Simulation summary

Q: What does vdW-DF-cx give for orthorhombic HfZr3O8 (Amm2) (biaxially strained by -3% in the (001) plane) (remark: doubtful)?
A: The hole conductivity effective mass (directional harmonic mean) is 1.206 m_0.

Task: estimate the LDA result for trigonal Mg2Cd3Zn3O8 (P3m1) (uniaxial strain ∥ [0001]: -1.2%).
Answer: hole conductivity effective mass (directional harmonic mean) 0.700 m_0, total energy per atom referenced to zero strain 0.586 meV per atom and uniaxial stress (tension positive) -1.174 GPa

Task: estimate the PBEsol result for triclinic H2ZnSO5 (P-1) (under biaxial strain of -3.6% in the (100) plane, other dimensions fixed).
Answer: hole conductivity effective mass (directional harmonic mean) 1.973 m_0, total energy per atom referenced to zero strain 16.87 meV per atom and mean biaxial stress (tension positive) -7.666 GPa

Task: estimate the PBE result for CdMnTe2 (Cm) (-1.5% biaxial strain in the (001) plane).
Answer: hole conductivity effective mass (directional harmonic mean) 0.300 m_0, maximum site-projected spin moment 4.641 μB, total energy per atom referenced to zero strain 3.189 meV per atom and mean biaxial stress (tension positive) -1.001 GPa

Q: What does mBJ give for rhombohedral Li2TaNbO6 (R3) (under biaxial strain of +1.6% in the (0001) plane, other dimensions fixed)?
A: The hole conductivity effective mass (directional harmonic mean) is 2.658 m_0.

Q: What does PBE give for cubic lead zirconate (remark: doubtful)?
A: The hole conductivity effective mass (directional harmonic mean) is 1.639 m_0.

Task: estimate the LDA result for orthorhombic SnGeSi2O8 (Imm2) (under biaxial strain of +2% in the (010) plane, other dimensions fixed).
Answer: hole conductivity effective mass (directional harmonic mean) 1.306 m_0

Q: What does PBE give for orthorhombic zirconium titanate (ZrTiO4) (Pmmm)?
A: The hole conductivity effective mass (directional harmonic mean) is 2.411 m_0.

Q: What does LDA give for orthorhombic copper antimony disulfide (CuSbS2) (Pnma) (sheared by +5.4% between the [100] and [001] axes)?
A: The hole conductivity effective mass (directional harmonic mean) is 0.854 m_0.

Task: estimate the r²SCAN result for orthorhombic BaSrZr2O6 (Cmcm) (biaxially strained by +0.8% in the (001) plane) (remark: doubtful).
Answer: hole conductivity effective mass (directional harmonic mean) 2.081 m_0

Task: estimate the RPBE result for 21R-silicon carbide.
Answer: hole conductivity effective mass (directional harmonic mean) 0.642 m_0
As measured, SiC (6H, P63mc) has a hole mass of 1 m_e (p-type, Hall measurements).

Q: What does SCAN give for trigonal Al3PAsSb (P3m1)?
A: The hole conductivity effective mass (directional harmonic mean) is 0.252 m_0.

Q: What does PBEsol give for tetragonal Mg2SSe (P4/mmm) (uniaxial strain ∥ [110]: -0.75%)?
A: The hole conductivity effective mass (directional harmonic mean) is 0.406 m_0, the total energy per atom referenced to zero strain is 0.431 meV per atom and the uniaxial stress (tension positive) is -0.960 GPa.

Task: estimate the PBEsol result for tetragonal Na2Zn2CSe (P4mm) (uniaxial strain ∥ [110]: -1.5%) (remark: doubtful).
Answer: hole conductivity effective mass (directional harmonic mean) 0.763 m_0

Q: What does GFN1-xTB (tight binding) give for GaB7N8 (Imm2) (at 1 GPa)?
A: The hole conductivity effective mass (directional harmonic mean) is 1.807 m_0.

Task: estimate the PBEsol result for GaAlO3 (R3c) (+2.4% uniaxial strain along [0001]).
Answer: hole conductivity effective mass (directional harmonic mean) 1.429 m_0, total energy per atom referenced to zero strain 5.333 meV per atom and uniaxial stress (tension positive) 8.140 GPa